DFT results

We ran LDA on r2SCAN+rVV10 geometries on a free-standing β-Ga2O3 (100) slab (C2/m phase) with 6 cation layers (indexed on a 12.2 × 3.0 × 5.8 Å cell, 2×1 cell, bare, doped with 1 Sn for Ga and 1 N for O per 35 Å² cell, dopants in the outermost cation layer) (remark: the same calculation in r2SCAN+rVV10 missed its lab check) and found that its segregation energy from the film's middle (negative if favorable) is 0.024 eV per Sn.